| formula | symmetry | functional | ν (Hill average) | longitudinal sound speed in the polycrystalline material [km/s] | v_t (polycrystal) [km/s] | Debye temperature Θ_D from the average sound velocity [K] | measured |
|---|---|---|---|---|---|---|---|
| Ca₃TaO₄ | Pm3̄m, #221 | DFT (PBEsol) | 0.255 | 6.653 | 3.814 | 546.9 | - |
| LaIn₃ | Pm3̄m, #221 | r2SCAN meta-GGA | 0.269 | 3.615 | 2.033 | 224.2 | Debye temperature 168.5 K (calorimetric, from lattice specific heat above 20 K) |